Computed values

[r²SCAN] a-InGaO (In:Ga = 2:1), In atom (bonded to 5 O; to 6 O without the defect; 3.96 Å from the defect) at an O vacancy holding one H (charge -1; as H on metal; the missing O was bonded to 2 In and 1 Ga; nearest metals In at 1.6 Å, Ga at 1.8 Å, In at 2.2 Å, In at 3.5 Å and In at 3.5 Å) (remark: such values missed their lab check, which had only other elements; a learned potential made the glass; it may ionize in a larger cell; metals trap two of the electrons, and in HSE06 such forms are almost never as stable as charge +1): ¹¹⁵In C_Q = 275 MHz, quadrupolar asymmetry parameter ηQ = 0.67
[r²SCAN] amorphous InGaZnO_x (In/Ga/Zn molar ratio 3/2/1), In atom (bonded to 5 O; 3.71 Å from the defect) at an O vacancy (charge +2; the missing O was bonded to 1 In, 1 Ga and 1 Zn; nearest metals Ga at 2.2 Å, In at 2.5 Å, Zn at 2.6 Å, In at 3.1 Å and Ga at 3.5 Å) (remark: such values missed their lab check, which had only other elements; a learned potential made the glass): ¹¹⁵In C_Q = -233 MHz, quadrupolar asymmetry parameter ηQ = 0.58